Calculated properties

Crystal, System, Theory, net spin within the atom's Voronoi cell [electrons]
Si, "(V_{Si} + S_{Si}) complex, charge +1, spin 1/2, about Cs symmetry, nucleus: Si with 4 Si at 2.35 to 2.36 Å, 3.83 Å from the atom with the most spin, mean of 2 alike", PBEsol on HSE06 geometries, 0.035